PBEsol run on HfCuGa2 [P4/mmm, No. 123], on the lattice of TaCuGa2 finished: near-Fermi-level density of states (DOS, window half-width ≈ 0.2 eV) = 0.301 states/eV per atom, average electron speed at the Fermi level = 6.837 10⁵ m/s, direction-averaged Drude plasma frequency = 5.378 eV, intraband plasma energy for polarisation parallel to the basal plane = 5.021 eV, unscreened plasma frequency along c = 6.029 eV, directionally averaged resistivity–mean free path product = 13.64 10⁻¹⁶ Ω m²
rev-vdW-DF2 run on VRu2 [Immm], +1.6% biaxial strain in the (100) plane finished: near-Fermi-level density of states (DOS, window half-width ≈ 0.2 eV) = 1.392 states/eV per atom, average electron speed at the Fermi level = 3.252 10⁵ m/s
vdW-DF2 run on L12 Fe3Ga [Pm-3m], +1% biaxial strain in the (001) plane finished: near-Fermi-level density of states (DOS, window half-width ≈ 0.2 eV) = 0.546 states/eV per atom, average electron speed at the Fermi level = 2.645 10⁵ m/s, spin polarization around the Fermi energy = -37.58 %, largest atomic spin magnetic moment = 2.394 μ_B, E_strained − E_unstrained = 0.589 meV per atom, average of the two in-plane principal stresses (tension taken as positive) = 0.767 GPa [experiment: unstrained Fe3Ga (Fm-3m): ordered moment = 1.5 μB (for Fe, 298 K, site A)]
WC run on Zr2TaC3 [P-3m1, No. 164] finished: near-Fermi-level density of states (DOS, window half-width ≈ 0.2 eV) = 0.254 states/eV per atom
r²SCAN-L run on Sc3Sb2 [R-3m, No. 166] finished: near-Fermi-level density of states (DOS, window half-width ≈ 0.2 eV) = 1.008 states/eV per atom
r²SCAN run on Ge2Si [P-62m, No. 189] finished: near-Fermi-level density of states (DOS, window half-width ≈ 0.2 eV) = 0.422 states/eV per atom
PBEsol run on ScTiP2 [R-3m, No. 166] finished: near-Fermi-level density of states (DOS, window half-width ≈ 0.2 eV) = 0.501 states/eV per atom, average electron speed at the Fermi level = 4.430 10⁵ m/s, Hill shear modulus = 76.78 GPa, Young's modulus (Voigt–Reuss–Hill average) = 191.2 GPa, elastic constant C11 = 221.8 GPa, elastic constant C12 = 62.22 GPa
WC run on TiNbRu2 [P4/mmm, No. 123] finished: near-Fermi-level density of states (DOS, window half-width ≈ 0.2 eV) = 1.069 states/eV per atom, average electron speed at the Fermi level = 3.126 10⁵ m/s